Computed values

[r2SCAN+rVV10] freestanding (001)-oriented monoclinic ZrO2 (P21/c) thin film with a thickness of 6 cation layers, dopants in the surface cation layer: 1 Ge for Zr in a bare 2×1 cell of 54 Å² (remark: not checked against measurements): dopant-induced mean bond-vector change of cation layer 1 (layers counted from the face near the dopants) = 0.36 Å, dopant-induced mean bond-vector change of cation layer 2 (layers counted from the face near the dopants) = 0.19 Å, dopant-induced mean bond-vector change of cation layer 3 (layers counted from the face near the dopants) = 0.06 Å, dopant-induced mean bond-vector change of cation layer 4 (layers counted from the face near the dopants) = 0.03 Å, dopant-induced mean bond-vector change of cation layer 5 (layers counted from the face near the dopants) = 0.02 Å, dopant-induced mean bond-vector change of cation layer 6 (layers counted from the face near the dopants) = 0.02 Å
[r2SCAN+rVV10] freestanding (-111)-oriented monoclinic ZrO2 (P21/c) thin film with a thickness of 6 cation layers, clean film with 2 Gd on the Zr sublattice and 1 O vacancy per cell (A = 44 Å²), Gd in the second-outermost cation layer (remark: not checked against measurements; includes a move of the O vacancy to the surface): dopant-induced mean bond-vector change of cation layer 1 (layers counted from the face near the dopants) = 0.81 Å, dopant-induced mean bond-vector change of cation layer 2 (layers counted from the face near the dopants) = 0.50 Å, dopant-induced mean bond-vector change of cation layer 3 (layers counted from the face near the dopants) = 0.25 Å, dopant-induced mean bond-vector change of cation layer 4 (layers counted from the face near the dopants) = 0.13 Å, dopant-induced mean bond-vector change of cation layer 5 (layers counted from the face near the dopants) = 0.07 Å, dopant-induced mean bond-vector change of cation layer 6 (layers counted from the face near the dopants) = 0.05 Å